Computed values

Within G0W0 from r2SCAN, with spin-orbit coupling where it matters, averaged at 300 K, over all directions, vanadium pentoxide (#40) is found to have a mean electron mass by G0W0 of 1.14 mₑ.

Within G0W0 from r2SCAN, with spin-orbit coupling where it matters, averaged at 300 K, over all directions, KNbS₂ (#187) is found to have a mean electron mass by G0W0 of 0.90 mₑ.